[hybrid DFT (HSE06)] GeO2 in Cmcm: computed band gap = 3.3 eV; vs measured: GeO2 (amorphous): optical gap = 5.6 eV (absorption edge, fused glass)
[r2SCAN+U] monoclinic Be₂CoMnO₄ in Pc: computed band gap = 2.9 eV
[r2SCAN+U] Fe3TcO6 in P1: computed band gap = 1.0 eV
[hybrid DFT (HSE06)] orthorhombic Rb₂NiP₂ in Cmcm: computed band gap = 0.0 eV